Compound	Symmetry	Case	Theory	Result
HgMnCl₂	C2/m	under biaxial strain of +1.6% in the (010) plane	PBEsol+DMFT	largest local d moment surviving at long times in the paramagnet 4.857 Bohr magnetons; largest equal-time local magnetic moment of any d shell 4.871 Bohr magnetons
Sn₃Si₆C	Imm2	under biaxial strain of +3% in the (001) plane	HSE06	cell volume per atom 22 A^3/atom
Co₂LuY	Pm	-	r²SCAN	mass density 8.230 g/cc; average nearest-neighbor distance 2.515 Å; average nearest-neighbor distance around Y (CN = 7) 2.926 Å; average nearest-neighbor distance around Lu (CN = 7) 2.897 Å
Pb4CGe3	P-4m2	-	HSE12	calculated VBM–CBM gap 0.0 eV
CuAgIrTi	F4̄3m	-	HSE12s	calculated VBM–CBM gap 0.0 eV
ZnRa₂TeO₆	Fm3̄m	-	PET-MAD-S 1.6 (machine-learned potential)	B_0 109 GPa
Nb₂CuS₅O	P1	under uniaxial strain of +1.5% in the [010] direction	PBEsol	average DOS within approximately ±0.2 eV of the Fermi level 0.294 states/eV per atom; elastic strain energy 0.744 meV atom⁻¹; σ_uniaxial (tensile > 0) 0.770 GPa
CuRhAgSi	F4̄3m	-	HSE06	average DOS within approximately ±0.2 eV of the Fermi level 0.357 states/eV per atom; mean Fermi velocity ⟨v_F⟩ 9.372 10⁵ m/s; arithmetic mean of the Voigt and Reuss shear moduli 25.33 GPa; E_VRH 72.49 GPa; stiffness matrix element C11 187.1 GPa; stiffness matrix element C12 168.6 GPa